{"formula": "the gas-phase reaction Co(acac)3 → Co(acac)2 + acac", "case": "acac: acetylacetonate", "xc": "a collision-limit estimate on ωB97M(2)//PBE0-D3(BJ) with Lindemann falloff", "remark": "not checked against measurements; the products need a change of spin", "log10(k_max / s⁻¹) at 300 °C in 100 Pa N₂, with k_max an upper bound on the rate constant": 0.1}
{"formula": "trisilylamine adsorbed on bare rutile SnO2(110)", "case": "coverage 0.78 per nm², reacted: split into Si3NH8 (on O) and H (on O), 1 Si-H bond opened", "xc": "r2SCAN+rVV10", "remark": "not checked against measurements; electrons probably enter the slab's conduction band, so it's sensitive to the cell and method; depends on the slab's thickness; other products may be lower", "ΔE_ads, reactive, from the gas phase (exothermic < 0) [eV]": -3.75}